MnCN2 in R-3m | DFT (PBEsol) | maximum spin magnetic moment on a single atom: 4.087 μ_B